Computed values

Ge dangling bond bonded to two O atoms and one Ge atom near the interface between GeO2 and Ge(001) in model 2, 1.1 Å into the amorphous GeO2 from interface 1, total charge 0, reaction: Ge• + HF → Ge-F + H | RPBE (remark: one path at one site in one model; an end point may not be fully relaxed; not checked against measurements) | final-state energy on the reaction path, measured from the unreacted neutral dangling bond and isolated HF: 1.59 eV | ΔE of reaction, isolated reactants to isolated products: 1.37 eV